Computed values

CoCaGe (P4/nmm), under 6 GPa; DFT (r2SCAN); DOS near E_F (about ±0.2 eV) 0.560 states/eV per atom; Hill-averaged shear modulus G_H 55.25 GPa; Hill Young's modulus E_H 140.3 GPa; elastic modulus C11 196.3 GPa; elastic modulus C12 62.99 GPa; elastic modulus C13 68.78 GPa
VTiS4 (P-3m1); rVV10; mean atomic volume 19 A^3/atom
Al4GaN2As3 (R3m); DFT (r2SCAN); heat of formation -0.5 eV per atom
Nb3WAl2B2 (P3m1); PET-OMat-S (machine-learned potential); lowest ω_opt(Γ) (< 0 if imaginary) 74.29 cm⁻¹
LiRbGeF6 (P312), +2% (11-20) biaxial strain; HSE06+BSE; binding energy E_bind of the lowest momentum-direct exciton 3.211 eV; E_opt (first bright exciton) 6.251 eV; lowest photon energy hν with α ≥ 10 μm⁻¹ 6.079 eV; reflectance at 589 nm 3.204 %; refractive index at a wavelength of 589 nm 1.436
Ni5Mn (C2/m); MACE-MPA-0 (machine-learned potential); bulk modulus K 178 GPa
SbNO (I212121), -4.5% uniaxial strain along [001], other dimensions held; r2SCANh; calculated electronic band gap 2.4 eV
Y8Pd (P-62m); SevenNet-l3i5 (machine-learned potential); elastic modulus C44 12.64 GPa; ν_H 0.372; longitudinal wave velocity of the polycrystalline aggregate 3.511 km/s; polycrystalline shear wave velocity 1.583 km/s; θ_D from the mean sound velocity 170.2 K
Fe4Pd3Pt (I4/mmm); DFT (r2SCAN); DOS near E_F (about ±0.2 eV) 0.590 states/eV per atom; spin polarisation near the Fermi level -49.40 %; highest spin magnetic moment among all atomic sites 3.149 μ_B
TiPbS3 (Pm-3m); DFT (PBEsol); DOS near E_F (about ±0.2 eV) 0.324 states/eV per atom
C2H8MgN2O4Se2 (P21/c), under 8 GPa; rVV10; effective mass of electrons 0.65 m0
NiAs-type CrS (P63/mmc), on the lattice of TiS; hybrid DFT (HSE06); calculated electronic band gap 0.0 eV